Simulation summary

compound, space group, method, remark, "energy of mixing ΔE_mix (reference states: W3MoSe4Te4 and W3MoSe4S4, both in space group Pm) [meV/atom]"
monoclinic W3MoSe4TeS3, #6, r2SCAN+rVV10, doubtful: it includes the strain energy of another functional's geometry, 9.767
monoclinic W3MoSe4Te2S2, #6, HSEsol, doubtful: it includes the strain energy of another functional's geometry, 15.61